With rev-vdW-DF2, we obtain for a neutral Pb vacancy in Tl2PbHfSe4 [C2/c] (32-atom cell, from the pure elements) (remark: doubtful: it includes the strain energy of another functional's geometry) a defect formation energy of 2.4 eV.

With SevenNet-l3i5 (machine-learned potential), we obtain for a neutral gallium monovacancy (V(Ga)) (next to 5 Ga) in tetragonal SrCuGa₆ [P4/mmm] (32-atom cell, μ_i = μ_i(pure element)) a defect formation energy of 0.6 eV.

With DFT (PBEsol), we obtain for a neutral chromium monovacancy (V(Cr)) in orthorhombic CrAl [Imma] (36-atom simulation cell, Al-rich chemical potentials) (remark: doubtful: the cells may be in different spin or electronic states, so their differences needn't come from the stated change) a defect formation energy of 1.3 eV.

Calculations on neutral antisite gold on the platinum sublattice (Au(Pt)) (next to 2 Au and 10 Pt) in tetragonal Pt₈Au [I4/mmm] (27-atom simulation cell, Pt-rich chemical potentials) with r2SCAN+SOC (remark: doubtful: it includes the strain energy of another functional's geometry) yield a defect formation energy of -0.2 eV.

Calculations on a neutral carbon monovacancy (V(C)) in a sheet of Ta₃CSe₃ (28-atom cell, μ_i = μ_i(pure element)) with BEEF-vdW (remark: doubtful: it includes the strain energy of another functional's geometry) yield a defect formation energy of 2.2 eV.

Calculations on a neutral selenium monovacancy (V(Se)) (site 2 of 2) in triclinic AsSeS [P1] (36-atom cell, μ_i = μ_i(pure element)) with r2SCAN+D3(BJ) yield a defect formation energy of 0.3 eV.

With DFT (r2SCAN), we obtain for a neutral gallium monovacancy (V(Ga)) (site 2 of 2) in orthorhombic Sc₃InGa₂N₆ [Amm2] (24-atom cell, μ_i = μ_i(pure element)) a defect formation energy of 5.1 eV.

With SevenNet-0 (machine-learned potential), we obtain for a neutral Ni vacancy (8-fold site) in Ni6AuCu2Sn3 [I4/mmm] (24-atom cell, from the pure elements) (remark: doubtful: it relaxed to a cell whose proportions differ from the given one's by over 8%) a defect formation energy of 0.3 eV.

Calculations on a neutral antimony monovacancy (V(Sb)) (next to 1 B) in monoclinic In₄BSb₅ [Cm] (30-atom cell, μ_i = μ_i(pure element)) with hybrid DFT (HSE06) (remark: doubtful: it includes the strain energy of another functional's geometry) yield a defect formation energy of 2.4 eV.

Calculations on a neutral yttrium monovacancy (V(Y)) (next to 1 Ge, 2 P and 3 Te) in rhombohedral Y₈GeP₃Te₄ [R-3m] (32-atom cell, μ_i = μ_i(pure element)) with PET-OMat-S (machine-learned potential) yield a defect formation energy of 3.2 eV.

Calculations on a neutral Cu interstitial in Mg4CdZnSe6 [P2/m] (48-atom cell, from the pure elements) with PET-OMAD-S+D3(BJ) (machine-learned potential) yield a defect formation energy of 0.6 eV.

Calculations on a neutral carbon monovacancy (V(C)) in cubic Hf₂Rh₆C [Fm-3m] (36-atom cell, μ_i = μ_i(pure element)) with mBEEF (remark: doubtful: it includes the strain energy of another functional's geometry) yield a defect formation energy of 0.1 eV.

Calculations on a neutral lithium monovacancy (V(Li)) in cubic Na₂LiRhH₆ [Fm-3m] (40-atom cell, μ_i = μ_i(pure element)) with DFT (PBEsol) yield a defect formation energy of 3.2 eV.

With DFT-LDA, we obtain for a neutral aluminum monovacancy (V(Al)) (site 5 of 6) in monoclinic Al₂O₃ [Pm] (30-atom simulation cell, Al-rich chemical potentials) (remark: doubtful: it includes the strain energy of another functional's geometry) a defect formation energy of 12.6 eV.

With SevenNet-l3i5 (machine-learned potential), we obtain for a neutral potassium monovacancy (V(K)) (next to 2 F and 4 H) in cubic K₄H₃F [Pm-3m] (32-atom cell, μ_i = μ_i(pure element)) a defect formation energy of 1.9 eV.

With hybrid DFT (HSE06), we obtain for a neutral nitrogen monovacancy (V(N)) in triclinic CdHgC₄N₄S₄ [P1] (28-atom cell, μ_i = μ_i(pure element)) (remark: doubtful: it includes the strain energy of another functional's geometry) a defect formation energy of 2.7 eV.